## trigonal Cs₂Mn₅O₉ (space group P3̄m1)
r2SCAN+U results
largest atomic magnetic moment: 3.78 Bohr magnetons
net magnetization: 0.00 T
ferromagnetic stabilization energy relative to the lowest competing magnetic order: -2 meV per magnetic atom

## cubic lithium osmate (LiOsO₃) (space group Im3̄)
r2SCAN results
largest atomic magnetic moment: 1.07 Bohr magnetons
net magnetization: 0.00 T
ferromagnetic stabilization energy relative to the lowest competing magnetic order: -168 meV per magnetic atom

## tetragonal BaMnCuAs₂ (space group P4/nmm)
r2SCAN results
largest atomic magnetic moment: 3.91 Bohr magnetons
net magnetization: 0.00 T
magnitude of the spin polarization at the Fermi level: 0.0 %
ferromagnetic stabilization energy relative to the lowest competing magnetic order: -394 meV per magnetic atom

## hexagonal La₂Mn₂Br (space group P6₃/mmc)
r2SCAN results
largest atomic magnetic moment: 3.37 Bohr magnetons
net magnetization: 0.00 T
magnitude of the spin polarization at the Fermi level: 0.0 %
ferromagnetic stabilization energy relative to the lowest competing magnetic order: -321 meV per magnetic atom

## V3As4O15 (space group Cm)
r2SCAN+U results
largest atomic magnetic moment: 1.54 Bohr magnetons
net magnetization: 0.00 T
ferromagnetic stabilization energy relative to the lowest competing magnetic order: -2 meV per magnetic atom

## tetragonal CeFe₃Rh₁₂ (space group P4/mmm)
r2SCAN results
largest atomic magnetic moment: 3.40 Bohr magnetons
net magnetization: 0.00 T
magnitude of the spin polarization at the Fermi level: 0.0 %
ferromagnetic stabilization energy relative to the lowest competing magnetic order: -8.4 meV per magnetic atom

## tetragonal Gd(OH)₂Cl (space group P4mm)
r2SCAN+rVV10 results
largest atomic magnetic moment: 6.83 Bohr magnetons
net magnetization: 0.00 T
ferromagnetic stabilization energy relative to the lowest competing magnetic order: -2 meV per magnetic atom

## orthorhombic MgHfNi₂H₆ (space group Amm2)
r2SCAN results
remark: the magnetic order is undecided
largest atomic magnetic moment: 0.29 Bohr magnetons
net magnetization: 0.09 T
magnitude of the spin polarization at the Fermi level: 34 %
ferromagnetic stabilization energy relative to the lowest competing magnetic order: 4 meV per magnetic atom